Simulation summary

At the rSCAN level, a freestanding sheet of ordered In0.5Ga0.5S0.5Se0.5 (R3m, #160) (layer number N = 1) (remark: doubtful) shows a hole conductivity effective mass (directional harmonic mean) of 3.662 m₀.
According to DFT (r2SCAN), ordered Sn0.75Si0.25O2 (C2, #5) has a hole conductivity effective mass (directional harmonic mean) of 2.220 m₀.
According to DFT-PBE, Pb2GeSi3N8 (Pm) (remark: doubtful) has a hole conductivity effective mass (directional harmonic mean) of 1.591 m₀.
According to DFT-PBE, Sr2ZrSnO6 (C2/m) (remark: doubtful) has a hole conductivity effective mass (directional harmonic mean) of 2.269 m₀.